Simulation summary

r²SCAN+U+rVV10 predicts that Ag3FeCl6 (space group R3) has a maximum local moment m_max of 4.01 μB, a saturation magnetization of 0.00 T and an energy of the lowest non-ferromagnetic order relative to the ferromagnetic state of -15 meV per magnetic atom.
r²SCAN gives Co5(PO4)3 (space group C2) a maximum local moment m_max of 2.53 μB, a saturation magnetization of 0.00 T, an unsigned degree of spin polarisation at EF of 0.0 % and an energy of the lowest non-ferromagnetic order relative to the ferromagnetic state of -36 meV per magnetic atom.
r²SCAN+rVV10 predicts that AgC4N3 (space group #46) has a net magnetization of 0.00 μB per atom.
PBE predicts that Li2MgIr (space group #225) has a net magnetization of 0.00 μB per atom.
r²SCAN predicts that K2PdP2 (space group #63) has a formation energy from the elements of -0.43 eV atom⁻¹.
r²SCAN gives NiFeSnS4 (space group #10) a volume per atom of 18.1 Å³ per atom.
r²SCAN+rVV10 gives Y3SbTe3 (space group #160) a calculated energy band gap of 0.50 eV.
r²SCAN+rVV10 gives BaBe2N2 (space group #26) a ρ_calc of 4.37 g/cm3, an energy above the convex hull of competing phases of 285 meV atom⁻¹ and a cohesive energy per atom of 4.83 eV atom⁻¹.